Calculations on RbMn3O6 (space group C2/c) with r²SCAN+rVV10 yield a V/N of 14.3 Å³ per atom.
With r2SCAN, we obtain for MnGeTe2 (space group No. 166) a V/N of 25.9 Å³ per atom.